crystal & case & method & remark & ionisation energy (mean of both faces) [eV] & electron affinity (mean of both faces) [eV] & theoretical band gap (counting any surface states) [eV] \\
\hline
isolated slab with 6 metal-atom layers built from bulk antipolar Pbca Hf$_{0.5}$Zr$_{0.5}$O$_2$ in the (001) orientation & indexed on a 10.0 × 5.2 × 5.1 Å cell, Hf and Zr in alternate planes, in-plane lattice relaxed, with areas as cut, bare & r2SCAN+rVV10 & not checked against measurements; the k-mesh can miss a band edge & 7.06 & 3.09 & 3.97 \\